Crystal & Space group & System & Functional & Defect formation energy [eV] \\
\hline
Ti2CuAl & P3m1, No. 156 & neutral V(Ti) center (site 4 of 4), relative to the pure elements, supercell of 32 atoms & PBEsol & 1.42 \\